Task: estimate the r²SCAN shifted to the HSE06 gap result for Ca2MgAl2Si3O12 in P-1.
Answer: direct absorption onset at α = 1 μm⁻¹ 7.05 eV, calculated offset of the absorption onset above the band gap 0.14 eV, direct absorption onset at α = 10 μm⁻¹ 8.07 eV, direct-transition absorption coefficient α(589 nm) 0.00 per μm and ideal solar cell efficiency for a 0.5 μm thick absorber with direct absorption only 0.0 %

Task: estimate the r2SCAN result for Cu5 Pd2 Pt1 in I4/mmm, No. 139.
Answer: average volume per atom 12.9 Å3/atom